First-principles data

When the reaction Zr(N(CH3)2)4* + H* → Zr(N(CH3)2)3* + HN(CH3)2* on Al-terminated D023-ZrAl3(110) is calculated with rev-vdW-DF2 (remark: this method puts whole depositions too far uphill), the reaction energy (each species adsorbed separately) is -0.47 eV.

We ran r2SCAN meta-GGA on a Ga atom (bonded to 5 O; 3.90 Å from the defect) at interstitial H (charge -1; as H on metal; nearest metals Ga at 1.9 Å, Ga at 2.0 Å, In at 2.0 Å, Zn at 2.6 Å and In at 3.3 Å) in non-crystalline In–Ga–Zn oxide with [In]:[Ga]:[Zn] = 2:3:1 (remark: such values missed their lab check; a learned potential made the glass; usually not the lowest form at this charge) and found that its quadrupole coupling C_Q of ⁷¹Ga is 19.9 MHz and its field-gradient asymmetry η is 0.75.

When an O atom (neighbours Ga at 1.84 Å (which has 4 O), Ga at 1.84 Å (4 O), Zn at 2.01 Å (4 O)) in amorphous Ga-Zn oxide (Ga:Zn = 1:1) (defect-free, quenched sample 8, 1 eV broadening, energy scale calibrated to ZnO's measured peak) is calculated with r2SCAN with half a core hole (remark: not checked against measurements; a learned potential made the glass), the peak cross-section of the O K-edge absorption (the only peak) is 1.53 Mb.

We ran ωB97M-V//r2SCAN+rVV10 on ZnEt2 adsorbed on diamond(111), with one H on each top C atom (associative (non-dissociative) adsorption at 1.14 nm⁻²) (remark: not checked against measurements) and found that its adsorption energy (negative if bound) is -0.56 eV.

We ran HSE06 on r2SCAN+rVV10 geometries on monoclinic (P21/c) Hf0.25Zr0.75O2 with Sc on 6.25% of the cation sites and compensating vacancies on 1.56% of the O sites (stress-free, one quasi-random Zr23Hf7Sc2O63 cell) (remark: not checked against measurements) and found that its highest filled level relative to the polar Pca21 phase's (aligned at the anions) is 0.00 eV and its lowest empty level relative to the polar Pca21 phase's (aligned at the anions) is 0.07 eV.

When an O atom (bonded to 4 In; 2.83 Å from the defect) at an O vacancy holding one H (charge +1; as H on metal; the missing O was bonded to 4 In; nearest metals In at 2.2 Å, In at 2.3 Å, In at 2.3 Å, In at 2.4 Å and In at 3.6 Å) in a-In-Ga-O (cation ratio In:Ga = 3:1) is calculated with HSE06 on r2SCAN geometries (remark: such values missed their lab check; a learned potential made the glass), the quadrupole coupling C_Q of ¹⁷O is -2.08 MHz.

We ran r2SCAN ΔSCF on r2SCAN+rVV10 geometries on a V atom (in ClH2NOV; bonded to O, N and Cl, and to O of the surface) of the adsorbed product of the step O-VOCl2* + NH3 → O-VOCl(NH2)* + HCl (earlier: VOCl3 binds at O-H and loses Cl as HCl) on α-cristobalite SiO2(101) with 4.9 single silanols per nm² (coverage 0.61 per nm²) (remark: not checked against measurements; the product may have lower forms; less sure for a transition metal in a compound) and found that its initial-state part of the V 2p3/2 shift (relative to V bonded to O and 3 Cl in gaseous VOCl3) is -0.47 eV.

We ran ωB97M-V//ωB97X-D3(BJ) on the product complex of the gas-phase protolysis Ir(Me-amd)(CO)2 + CH3OH → Ir(CH3O)(CO)2 + HMe-amd (singlet; HMe-amd: N,N'-dimethylacetamidine, Me-amd: N,N'-dimethylacetamidinate) (remark: not checked against measurements) and found that its enthalpy at 298 K relative to the separated reactants is -47.8 kJ/mol.

We ran r2SCAN meta-GGA on h-BN-like GaN with 33.3% Gd substitution on the cation sublattice, layers constrained to be planar (epitaxially strained to the (0001) plane of the wurtzite phase at +2% biaxial strain, single Ga32Gd16N48 SQS) (remark: not checked against measurements) and found that its energy relative to the wurtzite film is 280.8 meV per formula unit.

We ran RPBE//rev-vdW-DF2 on HCHO* → HCO* + H* on Ru(0001) precovered with 5.9 CH3/nm² (1.02 nm² surface supercell) (remark: an adsorbed state may be short-lived) and found that its reverse activation barrier from the separately adsorbed products is 0.77 eV.

We ran HSE06 at r2SCAN's lattice on the H_i–C_As pair in CuAu-I ordered In0.5Ga0.5As (ordered model with (001) planes alternately In and Ga (mostly random in practice), defect charge 0, symmetry Cs) (remark: the structure may be metastable in r2SCAN) and found that its bond length C-H (at the defect, 64-site cell, one k-point) is 1.105 Å.

When (Ca, Zr) co-substituted perovskite SrTiO3 (6 Ca on Sr sites and 6 Zr on Ti sites per 8 formula units) (one special quasirandom structure, stress-free geometry, space group P1, pseudocubic a ≤ b ≤ c, mechanically clamped single domain at 0 K) is calculated with DFT-LDA (remark: the same calculation in r2SCAN+rVV10 missed its lab check; the perovskite cell's tilts and polarity may come from its cation order; the cell is polar, so this may be a frozen ferroelectric's response; omits the quantum motion that keeps real SrTiO3 non-polar), the mean static permittivity is 49.7, the static permittivity along a is 73.3, the static permittivity along b is 44.2 and the static permittivity along c is 31.4.

When the aq. reaction producing HCl + SiH(OH)(SiH3)(OSiH3) from HOCl + SiH(OH)(SiH3)2 (1 M undissociated species in pure water, implicit solvent only) is calculated with ωB97M-V/SMD//B3LYP-D4 (remark: checked against only a few measurements), the Gibbs energy of reaction at 25 °C is -442.6 kJ/mol and the electronic energy of reaction is -449.9 kJ/mol.

When the F_i–Mn_Ga pair in wurtzite gallium mononitride (charge 0, spin 3/2, about Cs symmetry, nucleus: N with 3 Ga at 1.93 to 2.05 Å and 1 Mn at 1.97 Å, 1.97 Å from the atom with the most spin, mean of 2 alike) is calculated with r2SCAN on HSE06 geometries, the quadrupole coupling eQVzz/h of ¹⁴N is 1.69 MHz and the net spin on the atom (in its Voronoi cell) is -0.074 electrons.

When an O atom (in HO2; bonded to H and O, and to Ti of the surface; donating an H bond to N) of reacted O3 (split into HO2 (with H from the slab, on Ti) and O (on Ti)) on TiN(111), with a full layer of NH in the places of the next N (coverage 1.08 per nm²) is calculated with RPBE ΔSCF on r2SCAN+rVV10 geometries (remark: not checked against measurements; an idealized termination; other products may be lower), the core-level O 1s binding-energy shift (relative to O bonded to O in gaseous O3, after adding the adsorbate-free surface's work function) is -6.64 eV.

We ran r2SCAN meta-GGA on an O atom (neighbours Ga at 1.86 Å (which has 3 O), Zn at 1.93 Å (5 O), Zn at 1.99 Å (4 O); 3.92 Å from the defect) at an O vacancy holding one H (charge 0; as H on metal; the missing O was bonded to 2 Ga and 2 Zn; nearest metals Ga at 1.8 Å, Ga at 2.1 Å, Zn at 2.5 Å, Zn at 2.9 Å and Zn at 2.9 Å) in non-crystalline In–Ga–Zn oxide with [In]:[Ga]:[Zn] = 1:3:6 (remark: not checked against measurements; a learned potential made the glass; this form is never the stable one in HSE06) and found that its isotropic ¹⁷O hyperfine coupling is -65.4 MHz, its principal ¹⁷O hyperfine value (smallest in size) is -50.6 MHz, its principal ¹⁷O hyperfine value (middle in size) is -50.9 MHz and its principal ¹⁷O hyperfine value (largest in size) is -94.7 MHz.

We ran RPBE//r2SCAN+rVV10 on the etch step (*N)2(*NH)SiBr + HF(g) → (*N)2(*NH)SiF + HBr(g) (HF replacing Br) on (0001)-oriented β-Si3N4 covered by NH2 and NH species at respective areal densities of 6.0 and 6.0 per nm² (1.50 nm² supercell) (remark: r2SCAN+rVV10 missed its lab check on barriers) and found that its activation barrier (from the adsorbed state) is 1.34 eV.

We ran r2SCAN meta-GGA on Ga on As's site next to N on As's site in zinc-blende GaAs (space group F-43m) (in its lowest form at each charge) and found that its relaxation volume (charge -1, Fermi level at the valence band top) is -25.4 Å³, its relaxation volume (charge -1, Fermi level at the conduction band bottom) is -43.1 Å³, its slope of the formation energy with tensile biaxial strain in the (001) plane (charge -1, Fermi level at the valence band top, minimum over orientations) is 89 meV/%, its slope of the formation energy with tensile biaxial strain in the (001) plane (charge -1, Fermi level at the valence band top, maximum over orientations) is 153 meV/%, its slope of the formation energy with tensile strain under uniaxial stress along [110] (charge -1, Fermi level at the valence band top, minimum over orientations) is 38 meV/% and its slope of the formation energy with tensile strain under uniaxial stress along [110] (charge -1, Fermi level at the valence band top, maximum over orientations) is 77 meV/%.

We ran r2SCAN on HSE06 geometries on the La_Hf–Al_Si pair in hafnon (hafnium(IV) silicate) (charge -1, spin 1/2, about C1 symmetry, nucleus: Al with 4 O at 1.69 to 1.75 Å, part of the defect, 1.75 Å from the atom with the most spin) (remark: the isotropic part lacks core polarization) and found that its isotropic ²⁷Al hyperfine coupling a is -25.3 MHz and its axial ²⁷Al hyperfine coupling b (A∥ = a + 2b) is 0.85 MHz.

We ran RPBE on r2SCAN geometries on an Ag-on-N substitution in Nb4N3 (space group I4/mmm, #139) (most stable of the symmetry-inequivalent sites, chemical-potential limits from the pure elements or the onset of spontaneous vacancies, other compounds neglected) (remark: not checked against measurements) and found that its solution energy (Nb-rich, Ag from bulk Ag) is 5.97 eV and its solution energy (N-rich, Ag from bulk Ag) is 7.80 eV.

We ran DD-PBE0 on HSE06 geometries on the W_Hf–Mg_Hf pair in baddeleyite-type hafnium(IV) oxide (charge -1, spin 1/2, about C1 symmetry, nucleus: O with 1 W at 1.96 Å, 1 Hf at 2.03 Å and 1 Mg at 2.04 Å, 1.96 Å from the atom with the most spin) and found that its isotropic ¹⁷O hyperfine coupling a is -0.40 MHz, its axial ¹⁷O hyperfine coupling b (A∥ = a + 2b) is -5.96 MHz, its quadrupole coupling eQVzz/h of ¹⁷O is -2.93 MHz and its net spin on the atom (in its Voronoi cell) is 0.040 electrons.

We ran harmonic transition-state theory on optB88-vdW//rev-vdW-DF2 on the reaction AlH3(N(CH3)3)* → AlH3* + N(CH3)3* on Al/Ir-terminated IrAl(110) precovered with 2.9 PF3 per nm² (1.02 nm² surface supercell) (remark: the same calculation in rev-vdW-DF2 missed its lab check on clean surfaces' barriers; only an estimate, as no saddle converged; may be too fast, as any rise to the separated fragments isn't counted) and found that its log10 of the reaction probability per collision from the gas (300 °C, if the layer doesn't block it) is 0.0.

We ran RPBE on r2SCAN geometries on Pd diffusion via vacancies in nickel disilicide (NiSi2) (space group Fm-3m, #225) (on the Si sublattice, in a pair with one Si vacancy) (remark: not checked against measurements; a lower, disordered structure isn't counted; activation energies built on it missed their lab check) and found that its migration barrier (in all three dimensions) is 1.32 eV and its top of the highest hop in which the guest moves (above the lowest guest-vacancy pair) is 1.32 eV.

When a C atom (bonded to 3 H and In, and to Zr of the surface) of intact adsorbed InMe3 on clean (-111) face of ZrO2 in the monoclinic phase (areal coverage of 0.75 per square nanometer) is calculated with r2SCAN ΔSCF on r2SCAN+rVV10 geometries (remark: its lab check passed, but had no case like this), the core-level C 1s binding energy (from the vacuum level of the adsorbate-free surface, calibrated to one measured line) is 288.38 eV.

We ran r2SCAN+rVV10 on a C atom (bonded to 3 H and C) of intact adsorbed Pt(MeCp)Me3 on clean (110) surface of tungsten (areal coverage of 0.88 per square nanometer) (remark: partly dissociated, with a bond stretched by over 18%; at best metastable, as a reacted form is lower) and found that its shortest bond length C-H is 1.09 Å, its longest bond length C-H is 1.11 Å, its bond length C-C is 1.50 Å and its height above the adsorbate-free surface's top heavy atom is 2.9 Å.

When Fe on Ga's site next to S on O's site in β-Ga2O3 (space group C2/m) (charge 0, spin 5/2, on the O site with 3 Ga at a mean 1.91 Å and the Ga site with 6 O at a mean 2.00 Å, about C1 symmetry, nucleus: S with 2 Ga at 2.18 to 2.28 Å and 1 Fe at 2.31 Å, part of the defect, 2.31 Å from the atom with the most spin) is calculated with HSE06 hybrid DFT, the quadrupole coupling eQVzz/h of ³³S is -7.99 MHz, the field-gradient asymmetry η is 0.79, the net spin on the atom (in its Voronoi cell) is 0.136 electrons, the net s spin on the atom (in its PAW sphere) is 0.008 electrons and the net p spin on the atom (in its PAW sphere) is 0.087 electrons.

We ran harmonic transition-state theory on rev-vdW-DF2 on the reaction Ir(cod)(Cp)* + H* → Ir(cod)* + CpH* on Ir(211) (cod: 1,5-cyclooctadiene) (remark: this method missed its lab check on barriers; the saddle is only one stage's, and another may be higher; the barrier may be far too high, as the path may not begin at the reactant's lowest pose; DFT didn't follow the whole path) and found that its log10 of the backward rate constant in s⁻¹ (300 °C, per site at unit coverages) is -26.0.

When a Ga atom (neighbours O at 1.84, 1.86 and 1.91 Å; H at 1.58 Å; nearest metal Zn at 2.96 Å; 1.58 Å from the defect) at an O vacancy holding one H (charge +1; as H on metal; the missing O was bonded to 1 Ga and 3 Zn; nearest metals Ga at 1.7 Å, Zn at 2.2 Å, Zn at 2.3 Å, Zn at 2.6 Å and Zn at 3.4 Å) in a-Ga-Zn-O (cation ratio Ga:Zn = 1:2) is calculated with HSE06 on r2SCAN geometries (remark: such values missed their lab check; a learned potential made the glass; the sign means little, as η is near 1), the quadrupole coupling C_Q of ⁷¹Ga is 19.0 MHz and the field-gradient asymmetry η is 0.96.

When an O atom (bonded to 3 Ga; 3.48 Å from the defect) at an O vacancy holding two H (charge 0; as two H on metals; the missing O was bonded to 2 Ga and 1 Zn; nearest metals Ga at 1.8 Å, Ga at 2.4 Å, Zn at 2.6 Å, Ga at 3.0 Å and Ga at 3.6 Å) in non-crystalline In–Ga–Zn oxide with [In]:[Ga]:[Zn] = 1:4:1 is calculated with HSE06 on r2SCAN geometries (remark: such values missed their lab check; a learned potential made the glass; includes a lasting rearrangement of the glass), the quadrupole coupling C_Q of ¹⁷O is 5.48 MHz.

We ran r2SCAN meta-GGA on a Zn atom (bonded to 3 O; to 4 O without the defect; 1.70 Å from the defect) at an O vacancy (charge 0; the missing O was bonded to 3 Zn; nearest metals Zn at 1.5 Å, Zn at 1.7 Å, Zn at 1.7 Å, Zn at 2.9 Å and Zn at 3.2 Å) in amorphous In-Zn oxide (In:Zn = 1:2) (remark: not checked against measurements; a learned potential made the glass; with the core hole its sign may differ) and found that its initial-state Zn 1s binding-energy shift (relative to its element's mean in the defect-free film) is 0.88 eV and its initial-state Zn 1s binding-energy shift (relative to the same atom without the defect) is 0.79 eV.

When the reaction Zr(CF3COO)4* + 4 H* (on O) → Zr vacancy holding 4 H + Zr(CF3COO)4(g) at a top Zr atom (originally bonded to 6 O) on adsorbate-free m-ZrO2(-111) (surface unit cell of 1.33 nm²) is calculated with rev-vdW-DF2//r2SCAN+rVV10 (remark: not checked against measurements; a state may be metastable), the desorption energy of the etch product is 5.58 eV.

We ran HSE06 on r2SCAN+rVV10 geometries on the polar Pca2₁ phase of Hf0.5Zr0.5O2 with 3.12 cat.% Ba and compensating vacancies on 1.56% of O sites (film constrained in plane to the (001) net of the polar phase, biaxially strained by +2%, own lowest-energy orientation, alloy modeled by one Zr16Hf15BaO63 SQS) (remark: not checked against measurements) and found that its calculated band gap (counting any defect levels) is 5.40 eV.